Computed values

compound & system & theory & remark & solute binding energy relative to a substitutional site in bulk IrAl, negative if bound [eV] \\
\hline
substitutional Ta at the Al site of the Σ5 (310)[001] symmetric tilt grain boundary in CsCl-type IrAl & solute on the Al site 1.3 Å away from the interface plane, boundary area of 0.85 nm² per solute atom & DFT-r2SCAN & not checked against measurements & -0.67 \\
P substituting for Al at the coincidence interface of IrAl(110) with O-terminated α-quartz SiO2(0001) & substituting on the most open Al site, one solute atom per 1.27 nm², matched at 10:6 surface cells, rotated by 0°, SiO2 strained by 1.4% and -0.6% & DFT-r2SCAN & not checked against measurements; an idealized interface, with no sites tried inside the SiO2; the partner has distorted; the host has moments that may be an artifact & -3.05 \\